When amorphous Ge46Si17Se27Te10 is calculated with r²SCAN+rVV10 (remark: a learned potential made the glass), the density is 4.556 g/cm³, the Young's modulus is 44.2 GPa, the mean coordination is 3.27, the mean bond length is 2.462 Å and the formation energy is -0.0271 eV/atom. When melt-quenched amorphous silicon magnesium oxynitride (Mg/(Si+Mg) = 0.3, N/(N+O) = 0.6) is calculated with r²SCAN+rVV10 (remark: a learned potential made the glass), the density is 2.896 g/cm³, the Young's modulus is 169 GPa, the mean coordination of the cations is 4.23, the mean bond length is 1.839 Å and the formation energy is -1.83 eV/atom. When melt-quenched amorphous Sn$_{0.77}$Zr$_{0.23}$O$_2$ is calculated with r²SCAN+rVV10 (remark: a learned potential made the glass), the density is 6.245 g/cm³, the Young's modulus is 126 GPa, the mean coordination of the cations is 6.04, the mean bond length is 2.087 Å and the formation energy is -2.17 eV/atom. When melt-quenched amorphous 76.6SiO$_2$–14.3Al$_2$O$_3$–9.1TiO$_2$ (mol%) is calculated with r²SCAN+rVV10 (remark: a learned potential made the glass), the density is 2.409 g/cm³, the Young's modulus is 70.0 GPa, the mean coordination of the cations is 4.08, the mean bond length is 1.676 Å and the formation energy is -3.02 eV/atom. When amorphous Si68Al16Zr16 oxide is calculated with r²SCAN+rVV10 (remark: a learned potential made the glass), the density is 2.714 g/cm³, the Young's modulus is 72.2 GPa, the mean coordination of the cations is 4.26, the mean bond length is 1.733 Å and the formation energy is -3.08 eV/atom. When melt-quenched amorphous 27.4In$_2$O$_3$–35.7SnO$_2$–19.1HfO$_2$–17.8ZnO (mol%) is calculated with r²SCAN+rVV10 (remark: a learned potential made the glass), the density is 7.035 g/cm³, the Young's modulus is 114 GPa, the mean coordination of the cations is 5.68, the mean bond length is 2.105 Å and the formation energy is -2.08 eV/atom. When melt-quenched amorphous Fe$_{0.59}$Ge$_{0.12}$B$_{0.29}$ is calculated with DFT (r2SCAN) (remark: a learned potential made the glass), the density is 7.164 g/cm³, the mean coordination is 11.4, the mean bond length is 2.417 Å and the formation energy is 0.0339 eV/atom. We ran r²SCAN+rVV10 on amorphous Y70Al11Zr10Hf9 oxynitride with 12% N (remark: a learned potential made the glass) and found that its density is 5.398 g/cm³, its Young's modulus is 115 GPa, its mean coordination of the cations is 5.86, its mean bond length is 2.226 Å and its formation energy is -3.46 eV/atom. When amorphous Ge21Sn15Te53S11 is calculated with r²SCAN+rVV10 (remark: a learned potential made the glass), the density is 5.405 g/cm³, the Young's modulus is 24.6 GPa, the mean coordination is 2.82, the mean bond length is 2.732 Å and the formation energy is -0.0635 eV/atom. When melt-quenched amorphous Si$_{0.51}$Ti$_{0.22}$Al$_{0.21}$B$_{0.06}$O$_{1.865}$ is calculated with r²SCAN+rVV10 (remark: a learned potential made the glass), the density is 2.644 g/cm³, the Young's modulus is 72.3 GPa, the mean coordination of the cations is 4.13, the mean bond length is 1.695 Å and the formation energy is -3.03 eV/atom. We ran DFT (r2SCAN) on a-Co$_{0.62}$Y$_{0.22}$P$_{0.16}$ (remark: a learned potential made the glass) and found that its density is 6.747 g/cm³, its mean coordination is 11.6, its mean bond length is 2.721 Å and its formation energy is -0.341 eV/atom. We ran r²SCAN+rVV10 on melt-quenched amorphous Ta$_{0.67}$Ge$_{0.33}$O$_{2.335}$ (remark: a learned potential made the glass) and found that its density is 6.380 g/cm³, its Young's modulus is 79.0 GPa, its mean coordination of the cations is 5.19, its mean bond length is 1.903 Å and its formation energy is -2.63 eV/atom.